- amorphous indium gallium oxide with an atomic In:Ga ratio of 1:5, O atom (bonded to 1 In and 2 Ga; to 2 In and 2 Ga without the defect; 2.01 Å from the defect) at interstitial H (charge -1; as a hydroxyl; nearest metals Ga at 2.5 Å, In at 2.5 Å, Ga at 2.5 Å, Ga at 2.8 Å and In at 2.9 Å): r²SCAN (remark: such values missed their lab check; a learned potential made the glass; metals trap two of the electrons, and in HSE06 such forms are almost never as stable as charge +1) ¹⁷O quadrupolar coupling constant C_Q 5.09 MHz, quadrupolar asymmetry 0.36